{"compound": "bilayer of α-In2Se3-type Al2Se3 (fourfold side down) in AbBcA CbBaC stacking", "system": "sites lettered from the bottom, anions in capitals", "method": "rev-vdW-DF2 with spin-orbit coupling", "remark": "not checked against measurements; rough, as the gap is nearly or fully closed", "VB edge position at Γ relative to E_vac on the upper side [eV]": -6.568, "wavefunction weight on layer 1 from the bottom at the valence band edge Ev [%]": 0.00, "wavefunction weight on layer 2 from the bottom at the valence band edge Ev [%]": 100, "M-valley conduction band edge Ec relative to the vacuum level on the upper side [eV]": -6.513, "share of the CBM partial charge density in layer 1 from the bottom [%]": 99, "share of the CBM partial charge density in layer 2 from the bottom [%]": 1}
{"compound": "intermediate of the gas-phase ligand exchange ZrF4 + Al(N(CH3)2)3 → Zr(N(CH3)2)F3 + Al(N(CH3)2)2F", "system": "singlet, with both the old and the new bonds", "method": "ωB97X-D3(BJ)", "Zr–F distance (bond broken in the reaction) [Å]": 2.26, "Zr–F Mayer BO (bond cleaved in the reaction)": 0.29, "Al–N distance (bond broken in the reaction) [Å]": 1.88, "Al–N Mayer BO (bond cleaved in the reaction)": 0.73, "separation of the zirconium and nitrogen atoms between which the reaction forms a bond [Å]": 2.37, "zirconium-nitrogen bond order from Mayer analysis for the bond that the reaction forms": 0.42}